CH3CH2CH3* → CH3CH2CH2* + H*, Al/Cu-terminated η2-CuAl(001), axes b < c < a
functional: harmonic transition-state theory on optB88-vdW//rev-vdW-DF2
remark: the same calculation in rev-vdW-DF2 missed its lab check on barriers
log10 of the forward rate constant in s⁻¹ (200 °C): -1.7
log10 of the forward rate constant in s⁻¹ (300 °C): 0.7
log10 of the forward rate constant in s⁻¹ (400 °C): 2.3
log10 of the backward rate constant in s⁻¹ (300 °C, per site at unit coverages): -0.6
log10 of the reaction probability per collision from the gas (300 °C): -11.2

a-La2O3/a-HfO2 interface with a nearby oxygen vacancy, 5.4 Å from interface 1 in a-HfO2, coordinated by 3 Hf
functional: HSE06
remark: one site in one model; a metastable level; the glass itself may hold the carrier; not converged with the cell's size; a lower structure may be missing; this method missed its lab check
transition level above valence band of amorphous La2O3 (+2/+1): 4.15 eV
transition level below conduction band of amorphous La2O3 (+2/+1): 0.57 eV
transition level above valence band of amorphous HfO2 (+2/+1): 4.83 eV
transition level below conduction band of amorphous HfO2 (+2/+1): 0.73 eV

BN (F-43m), vacancy of B, net spin 2 μB at charge +1 and 3 μB at charge 0, in a metastable form at charge +1
functional: DD-r2SCAN
remark: may be a broken-symmetry spin state
mass-weighted displacement ΔQ between the charge states (+1/0): 0.49 amu^½ Å
largest displacement of an atom between the charge states (+1/0): 0.06 Å

clean Ir(111), band of the rock of CH3 bonded to N (the 3rd highest in wavenumber of 3 such; 5 modes per cell) at the reacting site after the step Ti(NMe2)4 → Ti(NMe2)3* + NMe2*, simulation cell of 1.0 nm²
functional: GGA-PBEsol
remark: such values missed their lab check in r2SCAN+rVV10; the product may have lower forms
harmonic wavenumber (intensity-weighted mean): 1030 cm-1

hexagonal GaN, Tc incorporated on the Ga sublattice, charge +2, spin 1, about C3v symmetry, nucleus: Ga with 4 N at 1.92 to 2.04 Å, 3.21 Å from the atom with the most spin, mean of 3 alike
functional: PBEsol on HSE06 geometries
remark: the isotropic part lacks core polarization
isotropic ⁶⁹Ga hyperfine coupling a: 42.6 MHz
axial ⁶⁹Ga hyperfine coupling b (A∥ = a + 2b): 3.79 MHz

zinc-blende GaAs, complex of N incorporated on the As sublattice and a Ga-on-As antisite, charge -1, spin 1/2, about C1 symmetry, nucleus: As with 4 Ga at 2.44 to 2.59 Å, 3.81 Å from the atom with the most spin
functional: PBEsol on HSE06 geometries
quadrupole coupling eQVzz/h of ⁷⁵As: -12.6 MHz
net spin on the atom (in its Voronoi cell): 0.042 electrons

the reaction H2* → 2 H* on Ru/Si-terminated CsCl-type RuSi(110) precovered with 8.2 Cl per nm², 0.97 nm² cell
functional: harmonic transition-state theory on rev-vdW-DF2
remark: this method missed its lab check on clean surfaces' barriers; the surface itself rearranges; the layer rearranges into a lower form than its reference; the layer has a lower arrangement that the search missed; the search may have missed a lower arrangement of the layer
log10 of the backward rate constant in s⁻¹ (300 °C, per site at unit coverages): 9.9

O vacancy in the near-interface region of amorphous Al2O3 on (001)-oriented bixbyite In2O3, 0.1 Å into the bixbyite In2O3 from interface 2, at a site bonded to 1 Al + 2 In, Fermi level at the VBM of bixbyite In2O3, against O2 molecules
functional: HSE06
remark: one site in one model; not checked against measurements
formation energy (charge +2): -1.41 eV
formation energy (charge +1): 1.63 eV
formation energy (charge 0): 4.14 eV

ZrN (Fm-3m), under uniaxial compression along [100], all other stress components relaxed
functional: r²SCAN
remark: past the first instability in r2SCAN
shortest Zr-N distance (among the unstrained crystal's neighbours, at the highest stress): 1.75 Å
longest Zr-N distance (among the unstrained crystal's neighbours, at the highest stress): 2.52 Å

low quartz (SiO2), complex of N incorporated on the O sublattice and Mg incorporated on the Si sublattice, most favourable atomic arrangement for each defect charge
functional: HSE06
remark: the supercell may bias an open shell's anisotropy; not checked against measurements
change in formation energy at a hydrostatic volume change of -1.5% (charge 0): -52 meV
change in formation energy at a hydrostatic volume change of +1.5% (charge 0): 63 meV
change in formation energy at -2% biaxial strain in the (001) plane (charge 0): -257 meV
change in formation energy at -1% strain under uniaxial stress along [100] in the most favourable orientation (charge 0): -197 meV
change in formation energy at +1% strain under uniaxial stress along [100] in the most favourable orientation (charge 0): -79 meV

clean Pt(111), surface Pt atom (bonded to 9 Pt, and to N of the adsorbate; 0.2 Å above the adsorbate-free surface's top heavy atom) beside reacted NF3 (split into FN (on Pt) and 2 × F (on Pt)), at a coverage of 0.94/nm²
functional: r2SCAN on r2SCAN+rVV10 geometries
remark: other products may be lower
Bader charge of Pt (ground state): 0.30 e
Bader charge of Pt (with the core hole, counting its charge): 0.28 e

Si2H6(ads) on Ti5Si3(0001) with Si/Ti termination
functional: detailed balance with unit sticking on RPBE//rev-vdW-DF2
remark: the same calculation in rev-vdW-DF2 missed its lab check on binding energies; the program warned about an electronic state
log10 of the desorption rate constant in s⁻¹ (200 °C): -1.0
log10 of the desorption rate constant in s⁻¹ (300 °C): 2.1
log10 of the desorption rate constant in s⁻¹ (400 °C): 4.2

aqueous conversion of [Cu(C3H4N2)2(OH)(H2O)2]⁺ (square pyramidal, doublet, ligand bound by 2 ring N, protonated at ring N ×2) to [Cu(C3H4N2)2(OH)(H2O)]⁺ (square planar, doublet, ligand bound by 2 ring N, protonated at ring N ×2), balanced by liquid water; ligand, in any protonation state: imidazole
functional: r2SCAN-D4/SMD//B3LYP-D4 with no outer waters
remark: not checked against measurements
standard Gibbs energy change at 25 °C: 2.0 kJ/mol

zb-ZnO:Sc with Sc on 12.5% of cation sites and compensating cation vacancies on 6.25%, σ = 0, single SQS configuration, Zn39Sc6O48
functional: HSE06 on r2SCAN+rVV10 geometries
remark: not checked against measurements
energy relative to the wurtzite phase: 46.9 meV per formula unit

zircon-type HfSiO4, complex of an O vacancy and F incorporated on the O sublattice, charge 0, spin 1/2, about Cs symmetry, nucleus: Hf with 6 O at 2.09 to 2.26 Å and 1 F at 2.27 Å, 3.05 Å from the atom with the most spin
functional: DD-PBE0 on HSE06 geometries
remark: this charge is never the stable one
net spin on the atom (in its Voronoi cell): 0.171 electrons

a-InGaO (In:Ga = 1:2), metal with a share of the trapped electrons at an O vacancy (charge 0)
functional: HSE06 on r2SCAN geometries
remark: such values missed their lab check, which had only other elements; a learned potential made the glass; some sites may ionize in a larger cell; some sites include a lasting rearrangement of the glass
size of the quadrupole coupling C_Q of ¹¹⁵In (mean over the 5 sites where it's bonded to 5 O): 289 MHz

hydroxylated (-111) surface of monoclinic HfO2 with 2.3 terminal and 2.3 bridging OH groups per nm², C atom (in C10H24N3W; bonded to 3 H and N; one of 2 alike) of the adsorbed product of the step O-H* + W(NtBu)2(NMe2)2 → O-W(NtBu)2(NMe2)* + HNMe2, at a coverage of 0.76/nm²
functional: PBEsol ΔSCF on r2SCAN+rVV10 geometries
remark: not checked against measurements; the product may have lower forms
core-level C 1s binding-energy shift (relative to C bonded to 3 H and N in gaseous W(NtBu)2(NMe2)2): -0.90 eV

otherwise H-passivated Si(001)-(2×1) surface, band of the antisymmetric Ge-H stretch of GeH3 bonded to Sn (2 modes per cell) at the reacting site after the step Ge2H6(g) → GeH3* + GeH3* (at the two atoms of one dimer (bare Si and bare Sn)), simulation cell of 2.4 nm²
functional: GGA-PBEsol
remark: the product may have lower forms
harmonic wavenumber (intensity-weighted mean): 2093 cm-1

diffusion of the pair of substitutional P and a vacancy on Ni sites along the Σ7 (321)[-111] symmetric tilt grain boundary in CsCl-type NiAl
functional: r²SCAN
remark: not checked against measurements
migration barrier (along [-111]): 1.90 eV
migration barrier (along [1-45]): 1.90 eV

aqueous equilibrium [Ce(H2O)9]⁴⁺ + C6H5O7³⁻ ⇌ [Ce(C6H5O7)(H2O)5]⁺ + 4 H2O, ligand, in any protonation state: citrate
functional: ωB97M-V/C-PCM//B3LYP-D4 with no outer waters
remark: the same calculation in ωB97M-V/SMD missed its lab check
log10 of the binding constant at 25 °C: 68.0

Al on W sites at the (211) twin boundary in C11b WSi2, substituted for W where the boundary is most open, one solute atom per 0.85 nm² of grain boundary
functional: r²SCAN
remark: not checked against measurements
segregation energy from a substitutional site in bulk WSi2 (negative if bound): -0.66 eV

diffusion of the pair of substitutional Zn and a vacancy on Al sites along the coincidence interface of Al3Sc(111) with O-terminated α-quartz SiO2(0001), surface cell ratio 3:4, misorientation 30°, ε1 = 1.7% and ε2 = 1.7% in SiO2
functional: r²SCAN
remark: this method missed its lab check; an idealized interface; a lower structure may exist
segregation energy from the same defect in bulk Al3Sc (negative if bound): -2.10 eV

a-GaZnO (Ga:Zn = 1:5), Ga atom (bonded to 4 O at 1.81 to 1.87 Å) (the 2nd highest in coupling of 3 such), defect-free, melt-quenched sample 6
functional: r2SCAN with semicore states
remark: such values missed their lab check; a learned potential made the glass
quadrupole coupling C_Q of ⁷¹Ga: 14.1 MHz

Rh50Ti50 (amorphous), prepared by the melt-quenching technique
functional: GGA-PBEsol
remark: a learned potential made the glass
typical distance from Rh to the nearest Rh: 2.70 Å
typical distance from Rh to the nearest Ti: 2.46 Å
typical distance from Ti to the nearest Ti: 2.85 Å